Calculations on vacancy-ordered double perovskite Cs$_2$PtI$_6$ (gap: HSE06, wavelength: 589, thickness: 500) with PBE with spin-orbit coupling, by independent particles and with the shift to HSE06's gap yield an IPA optical dielectric constant including spin-orbit interaction of 6.29.
Calculations on NaBiO2 in C2/c (gap: HSE06, wavelength: 589, thickness: 500) with PBE with spin-orbit coupling, by independent particles and with the shift to HSE06's gap yield an IPA optical dielectric constant including spin-orbit interaction of 5.39.
With PBE with spin-orbit coupling, by independent particles and with the shift to HSE06's gap, we obtain for LiPbBr$_3$ in R3c (gap: HSE06, wavelength: 589, thickness: 500) an IPA optical dielectric constant including spin-orbit interaction of 4.83.